Q: What does PET-MAD-S 1.6 (machine-learned potential) give for BGa2Sb3 [Imm2]?
A: The mean atomic volume is 24.8 Å³/atom.

Task: estimate the PET-OMat-S (machine-learned potential) result for Al3Cu2Mo3 [P3m1].
Answer: elastic stiffness coefficient c44 46.49 GPa, Poisson's ratio (Hill) 0.344, speed of sound (longitudinal, polycrystalline) 5.529 km/s, polycrystalline shear wave velocity 2.699 km/s and ΘD (elastic) 361.5 K

Q: What does r2SCAN+rVV10 give for K3MgCoBiO6 [C2]?
A: The net spin moment is 0.25 μB per atom.

Task: estimate the r2SCAN+D3(BJ) result for CuPS4 [P-1] (remark: doubtful).
Answer: electron band mass 1.48 m_e